## Mn2Fe(001) [C2/c], slab thickness = 9.8 Å
LDA results
electronic DOS in a window of about ±0.2 eV centered on the Fermi energy: 1.307 states/eV per atom

## V7Pt(100) [I4/mmm], slab thickness = 6.3 Å
GGA-PBEsol results
electronic DOS in a window of about ±0.2 eV centered on the Fermi energy: 1.387 states/eV per atom

## TiPd7Cu4(10-10) [P-3m1], slab thickness = 3.7 Å
HSE06 results
electronic DOS in a window of about ±0.2 eV centered on the Fermi energy: 0.522 states/eV per atom

## TaMo6 [R-3m], (0001) surface, 6.4 Å film
GGA-PBEsol results
electronic DOS in a window of about ±0.2 eV centered on the Fermi energy: 0.964 states/eV per atom

## HfCoNiIn [F-43m], (110) surface, 6.6 Å film
HSEsol results
electronic DOS in a window of about ±0.2 eV centered on the Fermi energy: 0.270 states/eV per atom
spin polarization near the Fermi level: 9.43 %
max. atomic spin moment m_s: 1.693 Bohr magnetons

## Y2FeGa6(111) [Fm-3m], slab thickness = 14.8 Å
GGA-PBEsol results
electronic DOS in a window of about ±0.2 eV centered on the Fermi energy: 0.483 states/eV per atom
spin polarization near the Fermi level: -22.40 %
max. atomic spin moment m_s: 1.909 Bohr magnetons

## LaAuSn(11-20) [P6_3mc], slab thickness = 7.1 Å
r²SCAN results
electronic DOS in a window of about ±0.2 eV centered on the Fermi energy: 0.694 states/eV per atom

## AuAg6Zn2(110) [C2/m], slab thickness = 11.4 Å
HISS results
electronic DOS in a window of about ±0.2 eV centered on the Fermi energy: 0.191 states/eV per atom

## Ti4IrAu [P4/mmm]
GAM results
electronic DOS in a window of about ±0.2 eV centered on the Fermi energy: 0.514 states/eV per atom

## Zr3Ta2C5 [C2/m], (100) surface, 18.7 Å film
TM results
electronic DOS in a window of about ±0.2 eV centered on the Fermi energy: 0.382 states/eV per atom

## Au4Cu2Zn3, thin (001)-oriented layer, ≈12-Å-thick layer, indices in the ordered crystal's lattice basis
r²SCAN results
electronic DOS in a window of about ±0.2 eV centered on the Fermi energy: 0.251 states/eV per atom

## Zr2TiMoSe8 [C2/m], nanosheet, number of layers: 1
rVV10 results
remark: doubtful
electronic DOS in a window of about ±0.2 eV centered on the Fermi energy: 0.583 states/eV per atom

## Ba3Au(11-20) [R-3m], slab thickness = 13.8 Å
HSE06 results
electronic DOS in a window of about ±0.2 eV centered on the Fermi energy: 1.026 states/eV per atom

## Mo3N2(10-11) [R-3m], slab thickness = 9.8 Å
mBEEF results
electronic DOS in a window of about ±0.2 eV centered on the Fermi energy: 0.562 states/eV per atom

## Hf2TiNi(110) [P4/mmm], slab thickness = 11.0 Å
r2SCAN+rVV10 results
electronic DOS in a window of about ±0.2 eV centered on the Fermi energy: 1.066 states/eV per atom

## CaPt2AlSi(100) [P4/nmm], slab thickness = 8.3 Å
N12 results
electronic DOS in a window of about ±0.2 eV centered on the Fermi energy: 0.501 states/eV per atom

## MgNbCo2 [P4/mmm]
LDA results
electronic DOS in a window of about ±0.2 eV centered on the Fermi energy: 1.026 states/eV per atom
average Fermi velocity: 2.212 10⁵ m/s
max. atomic spin moment m_s: 0.019 Bohr magnetons

## LaY5Al4(101) [P4/mmm], slab thickness = 10.5 Å
GGA-PBEsol results
remark: doubtful
electronic DOS in a window of about ±0.2 eV centered on the Fermi energy: 0.957 states/eV per atom

## YNbSn [P4/nmm]
HSE06 results
electronic DOS in a window of about ±0.2 eV centered on the Fermi energy: 0.817 states/eV per atom

## Ag5Cu3(100) [C2/m], slab thickness = 9.0 Å
GGA-PBEsol results
electronic DOS in a window of about ±0.2 eV centered on the Fermi energy: 0.308 states/eV per atom

## Pt3Cu [R-3m], (10-10) surface, 3.9 Å film
HSE06 results
electronic DOS in a window of about ±0.2 eV centered on the Fermi energy: 0.798 states/eV per atom

## Co6Ga5Ge(010) [Cmmm], slab thickness = 18.1 Å
GGA-PBEsol results
electronic DOS in a window of about ±0.2 eV centered on the Fermi energy: 0.610 states/eV per atom
spin polarization near the Fermi level: 17.67 %
max. atomic spin moment m_s: 0.366 Bohr magnetons

## LaRh2SbAs [P4/nmm]
GGA-PBEsol results
electronic DOS in a window of about ±0.2 eV centered on the Fermi energy: 0.653 states/eV per atom

## WPt12(001) [Im-3], slab thickness = 7.4 Å
GAM results
electronic DOS in a window of about ±0.2 eV centered on the Fermi energy: 1.148 states/eV per atom